Lu2Cu2STe3 (C2, #5) by DFT-r2SCAN -> mean distance from the Lu site to its 4 nearest neighbours 2.885 Å